Simulation summary

crystal, symmetry, system, theory, remark, surface energy γ [J/m^2]
Ca2InGa, Fm-3m, (110) surface, PBEsol, -, 0.74
Th6K7F31, "R3, No. 146", (11-20) surface, r²SCAN, -, 0.44
Mo4N3H, P63/mmc, (10-12) surface, PBEsol, -, 2.56
SrTe3O8, "P42/m, No. 84", (120) surface, r²SCAN+rVV10, may be polar, 1.04
BaAgP3, P212121, (101) surface, r²SCAN, perhaps lowered by a distortion, 0.45
BaPd5, P6/mmm, (11-20) surface, r²SCAN, -, 1.26
Ga3Co3O8, "R-3m, No. 166", (11-23) surface, r²SCAN, may be polar, 1.66
Ta2HfAs2Se, "P-6m2, No. 187", (10-12) surface, r²SCAN, -, 1.51
FeCoNi6, Fm-3m, (110) surface, r²SCAN, -, 2.62
Sc2O2S, "P63/mmc, No. 194", (21-30) surface, r²SCAN, -, 1.14
Li3In2GaTe6, I-42d, (110) surface, r²SCAN, -, 0.33
tetragonal rutile VO2, -, (110) surface, r²SCAN, -, 0.33